DFT results

| crystal | case | method | remark | result |
|---|---|---|---|---|
| free-standing graphene sheet with a six-atom vacancy (one ring), N substituted at its 6 edge sites and one NH3 molecule on top | dissociated and chemisorbed | r2SCAN+rVV10 | one such state, which may not be the lowest | perpendicular distance d of the centre of mass from the sheet's central plane 0.75 Å; lateral distance of the center of mass from the defect center 1.48 Å; Bader charge of the molecule's atoms together 0.72 e; shortest distance from the molecule's N to the sheet's N 1.42 Å; minimum distance between H of the molecule and N of the sheet 1.03 Å; longest N-H distance between the molecule's formerly bonded atoms 1.818 Å |
| CH3C(CH3)NC(CH3)NC(CH2)CH2(ads) on Cu(111) | - | rev-vdW-DF2 | this method missed its lab check | E_f [CH4(g)/NH3(g)/H2(g) reference] 8.35 eV |